{"compound": "KDP-type H6AsNO4", "system": "N-site C, 1 in every 4 substituted", "method": "HSE06", "net μ_spin per cell [μ_B]": 1}
{"compound": "MgNiIn5", "space_group": "P4/mmm", "method": "LDA", "electronic density of states near the Fermi level (within about 0.4 eV) [states/eV per atom]": 0.436}